[r2SCAN+rVV10] GeS2 in the amorphous state, one Xe atom, at one cell's bottleneck, in a ring of 12 Ge and 12 S atoms, centred 2.73 Å from the nearest atom of the undisturbed glass, closest contact Xe to S 3.35 Å (remark: not checked against measurements; a learned potential made the glass; the top is approximate, as no saddle converged): overall permeation barrier along the optimal minimum-energy path (MEP) through the glass, referenced to the isolated gas species = 0.52 eV, activation energy for diffusion, from the most stable site to the top of the easiest path through the glass = 0.90 eV, zero-point energy correction to the permeation barrier = 0.01 eV
[RPBE//r2SCAN+rVV10] LiF (100), ligand transfer F* + ZrCl4 → Cl* + ZrFCl3, which hands Cl to a top Li atom (originally bonded to 5 F), 1.18 nm² cell (remark: not checked against measurements): most strongly bound state energy found, relative to the isolated reactants = 0.23 eV, energy of the separated products relative to the most strongly bound state found = -0.03 eV
[RPBE] Cu diffusion along the Σ11 (113)[1-10] symmetric tilt grain boundary in fcc Al (remark: the same calculation in r2SCAN missed its lab check): segregation energy from the Al lattice interior, most stable bulk site as reference (negative = stable segregation) = -0.05 eV
[rev-vdW-DF2] MoO2(HBr)(NH)Br adsorbed on Mo/N-terminated β-Mo2N(001) (remark: some starts fell apart, so it may be short-lived): ΔΦ (after minus before adsorption) at one adsorbate per 1.08 nm² = 0.00 eV
[rev-vdW-DF2] saddle point for S migration into the W(100) surface, 1.2 S atoms/nm², between its most stable site on the surface and that 2.15 to 4.3 Å deep (remark: the saddle leads to a state with a displaced host atom): maximal displacement magnitude among host atoms = 1.74 Å, E_strain(host) = 4.14 eV
[HISS + one-dimensional multiphonon theory with HSE06 coupling] 3C-carborundum [F-43m], Si_C, net spin 1 μB at charge +1 and 0 μB at charge 0 (remark: from an extrapolated curve; such values missed their lab check badly, and real capture can be far faster): direct nonradiative multiphonon hole capture cross section at T = 300 K, initial charge state 0 = 2.1e-14 cm²
[harmonic transition-state theory on rev-vdW-DF2] the reaction IrCl3* → IrCl2* + Cl* on Ir(111) precovered with 7.8 CO per nm², 1.03 nm² cell (remark: this method missed its lab check on clean surfaces' barriers; the layer rearranges into a higher form than its reference, and a lower one may exist; may be too fast, as any rise to the separated fragments isn't counted): log10 of the forward rate coefficient in s⁻¹ at 200 °C = 7.1, log10 of the forward rate coefficient in s⁻¹ at 300 °C = 8.1, log10 of the forward rate coefficient in s⁻¹ at 400 °C = 8.7, log10 γ (reaction probability per gas-phase collision with the surface, no blocking by the layer, 300 °C) = 0.0
[r²SCAN] Ag at the Σ11 symmetric tilt grain boundary of bcc Mo with boundary plane (113) and tilt axis [1-10], substituting on the most open Mo site, one solute atom per 0.99 nm² (remark: this method missed its lab check): segregation energy relative to a substitutional site in bulk Mo (negative = favorable segregation) = -1.43 eV
[LDA] Zn and Si co-doped wurtzite Al0.67Sc0.33N (4.17% and 4.17% of cation sites, respectively), stress-free, one quasi-random Al28Sc16Si2Zn2N48 cell, uniform polarization reversal through the layered hexagonal structure (remark: not checked against measurements): activation barrier for ferroelectric switching = 52.6 meV per formula unit, end-point energy difference of the switching path (final minus initial) at fixed dopant arrangement = 3.6 meV per formula unit, spontaneous polarization Ps (half the switched charge along c) = 111.4 μC cm⁻²
[harmonic transition-state theory on optB88-vdW//rev-vdW-DF2] CH3CHCHC* → CH2CHCHC* + H* on Si-terminated HfSi(210) (b < c < a) (remark: the same calculation in rev-vdW-DF2 missed its lab check on barriers): log10 of the forward rate coefficient in s⁻¹ at 200 °C = 3.8, log10 of the forward rate coefficient in s⁻¹ at 300 °C = 5.3, log10 of the forward rate coefficient in s⁻¹ at 400 °C = 6.3, log10 of the reverse rate constant in s⁻¹ at 300 °C, per site at unit coverages = 7.7
[r2SCAN+rVV10] fluorinated (-111) facet of m-HfO2 carrying 18.3 F per square nanometre, reaction Hf* + 4 F* + 3 Sn(acac)2(g) → Hf vacancy + HfF(acac)3(g) + 3 SnF(acac)(g) at a top Hf atom (originally bonded to 6 F; already out on the surface, 6.3 Å from its lattice site), in a rebuilt form of the surface, 1.31 nm² cell (remark: this method missed its lab check on which materials etch; the surface has many rebuilt forms, and lower ones may exist; the surface is metastable, as it has a lower form): overall reaction energy per atom removed = 1.60 eV
[ωB97M-V/C-PCM//B3LYP-D4] Si-N bond scission by aqueous H3PO4 in SiF3-N(SiH3)2 (a model cluster for Si3N4), 2 further explicit waters, etchant at 1 mol/L, associative path (remark: this method missed its lab check; ωB97M-V's Si-N barriers are far below those from measured etch rates): largest free energy barrier at 25 °C measured from the reactants or any preceding minimum = 37.1 kJ mol⁻¹, log10 of the reaction rate per bond in 1/s from the Eyring equation at 25 °C with 1 M etchant = 6.3